Pd substituting for Cu in BaNiCu2 in R-3m (1 in 16) was studied in vdW-DF2 (remark: doubtful: it includes the strain energy of another functional's geometry), where its substitution energy E_sub equals -0.6 eV.